Simulation summary

r²SCAN gives Np3PbRb4O12 (Im-3m) a distance between the nearest neptunium and oxygen atoms of 1.91 angstrom, a distance between the nearest lead and oxygen atoms of 2.45 angstrom and a distance between the nearest rubidium and oxygen atoms of 3.08 angstrom.
r²SCAN gives AgPd3Mg4 (R-3m) a distance between the nearest magnesium and palladium atoms of 2.71 angstrom and a distance between the nearest magnesium and silver atoms of 2.78 angstrom.
r²SCAN predicts that Sn3Ag4Ba2Sb (P-4m2) has a distance between the nearest silver and tin atoms of 2.77 angstrom, a distance between the nearest silver and antimony atoms of 2.87 angstrom and a distance between the nearest barium and silver atoms of 3.71 angstrom.
r²SCAN gives Zn3Pt2 (C2/m) a shortest Zn–Zn distance of 2.54 angstrom and a distance between the nearest platinum and zinc atoms of 2.57 angstrom.
r²SCAN gives PdIr2Mg3GdLa2 (Amm2) a distance between the nearest magnesium and palladium atoms of 2.71 angstrom, a distance between the nearest magnesium and iridium atoms of 2.85 angstrom, a distance between the nearest gadolinium and iridium atoms of 3.02 angstrom and a distance between the nearest lanthanum and iridium atoms of 3.04 angstrom.
r²SCAN gives Ti4O (Pmmm) a distance between the nearest titanium and oxygen atoms of 2.04 angstrom and a shortest Ti–Ti distance of 2.55 angstrom.
r²SCAN+U predicts that NiLuCsO3 (Cmcm) has a distance between the nearest nickel and oxygen atoms of 1.92 angstrom, a distance between the nearest lutetium and oxygen atoms of 2.24 angstrom and a distance between the nearest cesium and oxygen atoms of 3.06 angstrom.
r²SCAN predicts that CoMnY (Imma) has a shortest Co–Co distance of 2.60 angstrom, a distance between the nearest manganese and cobalt atoms of 2.60 angstrom and a distance between the nearest yttrium and cobalt atoms of 2.91 angstrom.